Calculated properties

Q: What does DFT-LDA give for Au₃TaSe₄ in P4̄3m?
A: The theoretical energy band gap is 0.30 eV.

Task: estimate the HISS result for SrTiH₄ in R3̄m.
Answer: compression modulus 76 GPa